Computed values

optB88-vdW//r²SCAN+rVV10 run on Mo(110) (clean surface), reaction FC6H4NH2 → C6H5FN* + H* (by C-H scission), in-plane cell area 1.12 nm² (remark: not checked against measurements) finished: reaction energy (from the separated reactants to the adsorbed products) = -2.81 eV
PBE0-D3(BJ)//ωB97X-D3(BJ) run on gas-phase DEA reaction SiClBrI2 + e⁻ → SiBrI2⁻ + Cl (remark: not checked against measurements) finished: thermochemical threshold energy at 0 K = 1.16 eV
rev-vdW-DF2 run on NH2/NiSi(010), clean surface, Pnma setting (b shortest), intact molecule, surface coverage 0.89 nm^-2 (remark: not checked against measurements; may include a relaxation of the slab itself; the thin slab distorts; the surface is metastable, as it has a lower form) finished: adsorption energy (negative if bound) = -3.56 eV
r²SCAN with semicore states run on amorphous In-Ga-Zn oxide (In:Ga:Zn = 4:2:3), Zn atom (bonded to 4 O at 1.90 to 2.09 Å), defect-free, quenched sample 5 (remark: such values missed their lab check; a learned potential made the glass) finished: quadrupole coupling C_Q of ⁶⁷Zn = -33.1 MHz